Computed values

At the ωB97M-V//ωB97X-D3(BJ) level, gaseous CoCl2(OMe2)⁺ (quintet, cation of: dichloro(dimethyl ether)cobalt) (remark: the triplet is spin-contaminated, so the true gap may differ much) shows an E(triplet) − E(quintet) of 0.51 eV.